First-principles data

In experiments on CdO (Fm-3m), the optical gap is 2.29 eV (polycrystal, direct, Burstein-shifted, electron concentration 0.9 to 1.6e20 cm-3, photocurrent quantum yield spectra). Calculations on wurtzite CdO with r²SCAN (remark: doubtful: so small a gap may close between the k-points) yield a computed band-gap energy of 0.05 eV.
With GGA-PBE, we obtain for Ag2 Cu3 Ni1 Sn2 (space group Pm) (biaxial ε∥ = -1.2%, (001) plane) a computed band-gap energy of 0.00 eV.